Simulation summary

interstitial molecular N₂ in amorphous In-Ga-Zn-O with In:Ga:Zn of 2:1:1 was studied in HISS (remark: a learned potential made the glass; not checked against measurements; a lower hop is often missed; one hop doesn't show how mobile it is), where its N₂ migration barrier standard deviation (lowest single hop per site, over sites next to voids, defect charge 0) equals 1.26 eV.